1. Ba2CuSn2F14 in C2/c: r2SCAN+U mean net atomic charge of Ba from Bader analysis 1.78 e, mean net atomic charge of Cu from Bader analysis 1.44 e, mean net atomic charge of Sn from Bader analysis 2.82 e, mean net atomic charge of F from Bader analysis -0.76 e
2. Na3ScCr2S6 in C2/m: r2SCAN electric field gradient (EFG) Vzz at scandium nuclei 0.83 ×10²¹ V/m², (Vxx − Vyy)/Vzz at the Sc site 0.11, magnitude of e²qQ/h at the Sc site 4.41 MHz, frequency of the uppermost Sc NQR line 0.943 MHz, electric field gradient (EFG) Vzz at chromium nuclei -0.057 ×10²¹ V/m², (Vxx − Vyy)/Vzz at the Cr site 0.86